Calculated properties

La2MgFe2 in Cmmm; r2SCAN with spin–orbit coupling; m_orb(La) for M ∥ b -0.027 Bohr magnetons; m_orb(Fe) for M ∥ b 0.046 Bohr magnetons; orbital magnetic moment of lanthanum with spins along c -0.016 Bohr magnetons; orbital magnetic moment of iron with spins along c 0.047 Bohr magnetons
Y3Al2Si2 in Immm; r²SCAN; minimum Al–Si interatomic distance 2.47 Å; minimum Y–Si interatomic distance 3.00 Å; minimum Y–Al interatomic distance 3.06 Å
P63/mmc Ta4AlC3(0001)/I4/mcm TlInSe2(100); r2SCAN+rVV10 with HSE06 band edges (remark: this method failed a lab check: a barrier's change between two metals on one substrate); n-type Schottky barrier 0.23 eV
HfAs2O7 in P21/c, Nb on Hf's site, in the growth that favours it most; r2SCAN with HSE06 band edges (remark: further charges may be stable); formation energy (EF = Eg/2) 0.27 eV
monoclinic SnAuNaTe2 in P2/c, No. 13; r2SCAN+rVV10; Vzz at the Au nucleus 30.7 ×10²¹ V/m²; ηQ(Au) 0.80
monoclinic CoSO4·H2O in C2/c, No. 15, at 300 K; r2SCAN+U; four-phonon share of heat-carrying phonon scattering in per cent 13; coherence contribution to lattice thermal conductivity in percent 9
WCo3 in Pmmn; r2SCAN with spin–orbit coupling; orbital magnetic moment of tungsten with spins along c 0.015 Bohr magnetons; m_orb(W) for M ∥ b 0.000 Bohr magnetons
rhombohedral IrMgSr2 in R3m, No. 160; r2SCAN+rVV10; magnitude of CQ(Ir) 130 MHz; Ir NQR frequency ν_NQR (highest line) 65.2 MHz
orthorhombic ZnCu5Pt2 in Pbam, No. 55; r²SCAN; Vzz at the Pt nucleus -4.43 ×10²¹ V/m²; ηQ(Pt) 0.09
a-N36Ti42Zr22; r²SCAN (remark: a learned potential made the glass); modulus of elasticity in tension 164.591 GPa
Ca3Pb in Pm-3m; HSE06 with spin–orbit coupling; intrinsic electrical conductivity divided by the relaxation time at 300 K 14 ×10¹⁸ per Ω m s; intrinsic electrical conductivity divided by the relaxation time at 600 K 16 ×10¹⁸ per Ω m s; intrinsic electrical conductivity divided by the relaxation time at 900 K 21 ×10¹⁸ per Ω m s
monoclinic PtS2O8 in C2/m, No. 12, at 300 K; r2SCAN+rVV10; four-phonon share of heat-carrying phonon scattering in per cent 7; coherence contribution to lattice thermal conductivity in percent 2